MgNi (Fd-3m, no. 227)
functional: r²SCAN
nearest neighbours (Ni–Ni): 2.40 Å
nearest neighbours (Mg–Ni): 2.74 Å

RhSn2Sr2 (C2/m, no. 12)
functional: r²SCAN
nearest neighbours (Rh–Sn): 2.66 Å
nearest neighbours (Sr–Rh): 3.28 Å
nearest neighbours (Sr–Sn): 3.36 Å

C4MgY8 (C2/m, no. 12)
functional: r²SCAN
nearest neighbours (Y–C): 2.48 Å
nearest neighbours (Y–Mg): 3.60 Å

In4LaSc2Y (R-3m, no. 166)
functional: r²SCAN
nearest neighbours (Sc–In): 3.14 Å
nearest neighbours (Y–In): 3.15 Å
nearest neighbours (La–In): 3.24 Å

Cl8Pu2U (C2/m, no. 12)
functional: r²SCAN+rVV10
nearest neighbours (Pu–Cl): 2.77 Å
nearest neighbours (U–Cl): 2.86 Å

CePuSe4Tl2 (P2/m, no. 10)
functional: r²SCAN+rVV10
nearest neighbours (Pu–Se): 2.94 Å
nearest neighbours (Ce–Se): 2.97 Å
nearest neighbours (Tl–Se): 3.30 Å

Ge2PtRhSr (P4/nmm, no. 129)
functional: r²SCAN
nearest neighbours (Rh–Ge): 2.49 Å
nearest neighbours (Pt–Ge): 2.53 Å
nearest neighbours (Sr–Pt): 3.29 Å

AuSbSr (I4_1md, no. 109)
functional: r²SCAN+rVV10
nearest neighbours (Au–Sb): 2.67 Å
nearest neighbours (Sr–Au): 3.49 Å